Calculated properties

When Zn25.9Sn9.9In7.3O56.8 glass is calculated with r2SCAN+rVV10 (remark: a learned potential made the glass), the dielectric constant (electronic part) is 4.37 and the relative permittivity ε_r (static) is 15.7.